First-principles data

ScVSi2 (#31), +2% biaxial strain in the (001) plane, other dimensions held / PET-MAD-S 1.6 (machine-learned potential) / energy relative to the unstrained cell: 11.66 meV/atom / mean in-plane stress, positive in tension: 5.838 GPa
Mg4Ir10CoNiB4 (P4/m), -1.2% biaxial strain in the (001) plane / MACE-MPA-0 (machine-learned potential) / energy relative to the unstrained cell: 4.030 meV/atom / mean in-plane stress, positive in tension: -4.209 GPa
Ruddlesden–Popper Sr3V2O7, -1% uniaxial strain along [001] / PET-OMAD-S (machine-learned potential) / energy relative to the unstrained cell: 0.797 meV/atom / uniaxial stress, positive in tension: -2.150 GPa
ordered Ge0.625Si0.375 (#156), +3.6% uniaxial strain along [1-100], other dimensions held / GFN1-xTB (tight binding) / energy relative to the unstrained cell: 11.34 meV/atom / uniaxial stress, positive in tension: 4.151 GPa
ordered InP0.5As0.5 (#31), +1.5% shear strain between [010] and [001] / PET-OMAD-S (machine-learned potential) / energy relative to the unstrained cell: 0.473 meV/atom / shear stress: 0.362 GPa
InNbO4 (#65), +2.4% biaxial strain in the (010) plane / PET-OMat-S (machine-learned potential) / energy relative to the unstrained cell: 21.57 meV/atom / mean in-plane stress, positive in tension: 10.62 GPa
ordered In1.5Ga0.5S3 (#146), +3% biaxial strain in the (0001) plane, other dimensions held / MACE-MPA-0 (machine-learned potential) / energy relative to the unstrained cell: 21.56 meV/atom / mean in-plane stress, positive in tension: 4.940 GPa
La3Sc (#44), -1.2% uniaxial strain along [010] / MACE-MPA-0 (machine-learned potential) / energy relative to the unstrained cell: 0.947 meV/atom / uniaxial stress, positive in tension: -0.761 GPa
Ti2W2Cu (Cm), +1% uniaxial strain along [010] / EAM (force field) (remark: doubtful: it relaxed to a cell whose proportions differ from the given one's by over 8%) / energy relative to the unstrained cell: 0.851 meV/atom / uniaxial stress, positive in tension: 1.732 GPa
CsCl-type RbI, +2% biaxial strain in the (001) plane / DFT (PBEsol) / energy relative to the unstrained cell: 2.932 meV/atom / mean in-plane stress, positive in tension: 0.632 GPa
InGaAl2As2Sb2 (#6), +2.4% biaxial strain in the (001) plane, other dimensions held / SevenNet-l3i5 (machine-learned potential) / energy relative to the unstrained cell: 10.69 meV/atom / mean in-plane stress, positive in tension: 2.398 GPa
ordered Sn0.5Ge0.25Si0.25 (#25), +1% uniaxial strain along [001] / MACE-MPA-0 (machine-learned potential) / energy relative to the unstrained cell: 0.319 meV/atom / uniaxial stress, positive in tension: 0.361 GPa
ordered In0.5Ga0.5As (#156), -3% biaxial strain in the (10-10) plane, other dimensions held / DFT (PBE) / energy relative to the unstrained cell: 21.68 meV/atom / mean in-plane stress, positive in tension: -4.521 GPa
Pt5NiSi3 (#38), -3% biaxial strain in the (001) plane / CHGNet 0.3.0 (machine-learned potential) (remark: doubtful: it relaxed to a cell whose proportions differ from the given one's by over 8%) / energy relative to the unstrained cell: 8.086 meV/atom / mean in-plane stress, positive in tension: 0.326 GPa
CuCl2 (#58), -3% biaxial strain in the (010) plane, other dimensions held / DFT-LDA (remark: doubtful) / energy relative to the unstrained cell: 9.872 meV/atom / mean in-plane stress, positive in tension: -2.981 GPa
wurtzite AlN, +1.5% biaxial strain in the (0001) plane, other dimensions held / DFT (PBEsol) / energy relative to the unstrained cell: 7.245 meV/atom / mean in-plane stress, positive in tension: 7.269 GPa
anatase TiO2 (#141), -3% biaxial strain in the (110) plane / PET-OMat-S (machine-learned potential) / energy relative to the unstrained cell: 14.11 meV/atom / mean in-plane stress, positive in tension: -6.589 GPa
fluorite CdF2 (#225), -3.6% biaxial strain in the (001) plane / DFT (PBE) / energy relative to the unstrained cell: 21.02 meV/atom / mean in-plane stress, positive in tension: -7.044 GPa
MgY2NiAg (Cmmm), +4.5% biaxial strain in the (100) plane, other dimensions held / DFT (PBEsol) / energy relative to the unstrained cell: 37.34 meV/atom / mean in-plane stress, positive in tension: 5.607 GPa
In2Ga3AlAs6 (#8), +2% uniaxial strain along [100], other dimensions held / DFT (PBEsol) / energy relative to the unstrained cell: 3.565 meV/atom / uniaxial stress, positive in tension: 2.365 GPa
ScInGa2O6 (#164), -2% biaxial strain in the (0001) plane / DFT (PBEsol) / energy relative to the unstrained cell: 9.772 meV/atom / mean in-plane stress, positive in tension: -6.891 GPa
ordered CdSe0.5Te0.5 (#160), -2% biaxial strain in the (0001) plane / PBE+D3(BJ) / energy relative to the unstrained cell: 5.807 meV/atom / mean in-plane stress, positive in tension: -1.473 GPa
NbCrN2 (#25), +2.4% uniaxial strain along [001] / CHGNet 0.3.0 (machine-learned potential) / energy relative to the unstrained cell: 3.540 meV/atom / uniaxial stress, positive in tension: 4.563 GPa
ordered Sc0.25In0.75N (#221), -2.4% uniaxial strain along [111] / PET-MAD-S 1.6 (machine-learned potential) / energy relative to the unstrained cell: 7.280 meV/atom / uniaxial stress, positive in tension: -7.827 GPa
ordered Hf0.5Zr0.5N (#164), +0.75% uniaxial strain along [11-20] / MACE-MPA-0 (machine-learned potential) / energy relative to the unstrained cell: 0.825 meV/atom / uniaxial stress, positive in tension: 2.939 GPa
BN, freestanding sheet, +2% biaxial strain in its plane / non-SCC DFTB+LJ (tight binding) / energy relative to the unstrained cell: 23.97 meV/atom / mean in-plane stress, positive in tension: 6.554 N/m
PbZrO3 (#38), -3% biaxial strain in the (100) plane / DFT (PBEsol) / energy relative to the unstrained cell: 23.93 meV/atom / mean in-plane stress, positive in tension: -9.538 GPa
ordered W0.5Mo0.5O3 (#74), +1% biaxial strain in the (100) plane / r2SCAN meta-GGA / energy relative to the unstrained cell: 2.969 meV/atom / mean in-plane stress, positive in tension: 3.689 GPa
Sr2HfSnO6 (P4/m), +2% biaxial strain in the (001) plane / DFT (PBEsol) / energy relative to the unstrained cell: 9.352 meV/atom / mean in-plane stress, positive in tension: 5.633 GPa
wurtzite GaN (#186), -1% uniaxial strain along [0001] / DFT (PBEsol) / energy relative to the unstrained cell: 1.471 meV/atom
Cd2Hg2SeTe3 (#160), +1.5% biaxial strain in the (0001) plane, other dimensions held / r2SCAN meta-GGA / energy relative to the unstrained cell: 4.434 meV/atom / mean in-plane stress, positive in tension: 1.351 GPa
HfTiZr2S8 (#21), +3% biaxial strain in the (100) plane, other dimensions held / GFN1-xTB (tight binding) / energy relative to the unstrained cell: 14.21 meV/atom / mean in-plane stress, positive in tension: 3.093 GPa